Within PBEsol on r2SCAN geometries, Ru solute in Ni3Si in Pm-3m (chemical-potential range limited by precipitation of the pure elements or by vacancies forming spontaneously, without other compounds as competing phases) (remark: the same calculation in r2SCAN missed its lab check; this route is in doubt) is found to have an activation energy for Ni-vacancy-mediated diffusion at equilibrium under Ni-rich conditions, referenced to the most stable site of 2.82 eV and an equilibrium E_a for Ni-vacancy-assisted diffusion from the ground-state site, Si-rich of 2.11 eV.